Simulation summary

La2Rh6P in Fm-3m; r²SCAN (remark: the magnetic order is undecided); largest atom-resolved magnetic moment 0.14 μ_B; magnetization 0.06 T; magnitude of the spin polarization at the Fermi level 0.00 %; energy of the lowest non-ferromagnetic order relative to the ferromagnetic state 1 meV per magnetic atom